Simulation summary

- the reaction Ru(acac)* + O* → Ru(CH3C(O)CHC(CH2)O)* + OH* on Ru(0001), acac: acetylacetonate: optB88-vdW//rev-vdW-DF2 (remark: the same calculation in rev-vdW-DF2 missed its lab check) E_TS − E_IS, with the reactants adsorbed separately as the initial state 1.40 eV
- reaction Mo((CH3)3CN)2* + O* → Mo(CH3C(CH2)(CH3)N)((CH3)3CN)* + OH* on Mo(110): rev-vdW-DF2 (remark: this method missed its lab check; a ligand is bound by another atom than usual) E_TS − E_IS, with the reactants adsorbed separately as the initial state 1.35 eV